{"compound": "epsilon-tantalum(III) nitride", "space_group": "P6̄2m, No. 189", "method": "GGA-PBE", "relative energy E_rel vs. the WC-type polymorph [meV per atom]": -23.00}